When tungsten molybdenum sulfide (WMo3S8) [P-6m2] (-1% (0001) biaxial strain) is calculated with PBE+D3(BJ), the effective mass of electrons is 0.54 m_e.

When scandium indium nitride (ScInN2) [P3m1] is calculated with GGA-PBE (remark: doubtful), the reciprocal of the direction-averaged inverse hole effective mass is 0.548 m_e.

When Ni2SeS [P-6m2] is calculated with GGA-PBE (remark: doubtful: the average over energy may be far from the value at the Fermi level itself, and can even change the other way), the density of states within about 0.2 eV of the Fermi energy is 0.667 states/eV per atom.

We ran r²SCAN on barium titanium oxide (BaTi3O6) [P4/mmm] (remark: doubtful: it includes the strain energy of another functional's geometry) and found that its formation enthalpy is -3.00 eV/atom.

We ran SevenNet-l3i5 (machine-learned potential) on scandium gallium nitride (Sc2GaN3) [P-3m1] and found that its VRH shear modulus G is 78.93 GPa, its E_Hill is 208.1 GPa, its elastic stiffness c11 is 345.2 GPa, its elastic stiffness c12 is 136.1 GPa, its elastic stiffness c13 is 95.30 GPa and its elastic stiffness c33 is 372.2 GPa.

We ran GGA-PBE on niobium tantalum phosphide (NbTaP2) [P-6m2] (-2% [1-100] uniaxial strain) and found that its density of states within about 0.2 eV of the Fermi energy is 0.165 states/eV per atom, its Fermi-surface average of vF is 3.701 10⁵ m/s, its energy relative to the unstrained structure is 4.385 meV atom⁻¹ and its applied uniaxial stress (σ > 0 for tension) is -4.437 GPa.

We ran PET-OMat-S (machine-learned potential) on intermetallic Ni3Cu3Sn2 [R-3m] and found that its formation enthalpy is -0.06 eV/atom.

We ran DFT-LDA on B2 AlNi [Pm-3m] and found that its density of states within about 0.2 eV of the Fermi energy is 0.406 states/eV per atom and its Fermi-surface average of vF is 7.196 10⁵ m/s.

When iron cobalt nickel boride (FeCo2NiB4) [Pm] (-3% (100) biaxial strain) is calculated with revPBE, the density of states within about 0.2 eV of the Fermi energy is 0.286 states/eV per atom, the spin polarisation of the electronic states near the Fermi level is -20.18 % and the max. atomic spin moment ms is 0.460 μB.

When potassium copper nickel fluoride (K4CuNiF8) [P4/mmm] is calculated with PBE+U, the lattice parameter a is 4.107 Å and the lattice constant c is 13.14 Å.

When In2GaAlN4 [Pm] (+2% biaxial strain in the (010) plane) is calculated with PBE0@PBE, the computed Eg^dir is 2.207 eV.

When AlGaInScO6 [R3] (+3% (0001) biaxial strain) is calculated with GGA-PBEsol (remark: doubtful), the energy relative to the unstrained structure is 22.22 meV atom⁻¹.

When AuLi2AsO4 [P-42m] is calculated with GGA-PBEsol, the wavenumber of the lowest-lying optical phonon at the Brillouin zone centre (negative if imaginary) is -109.7 cm-1.

We ran MACE-MPA-0 (machine-learned potential) on intermetallic Ti2NbMo3 [Cmmm] (+2.4% biaxial strain parallel to (001), zero out-of-plane strain) and found that its energy relative to the unstrained structure is 23.17 meV atom⁻¹ and its average in-plane stress (σxx + σyy)/2 (tensile > 0) is 8.929 GPa.

We ran SCAN on intermetallic Mo2Co [Fm-3m] and found that its mean atomic volume is 15.3 Å³/atom.

We ran GGA-PBE on Ge2ScGaTe5 [P3m1] and found that its density of states within about 0.2 eV of the Fermi energy is 0.403 states/eV per atom.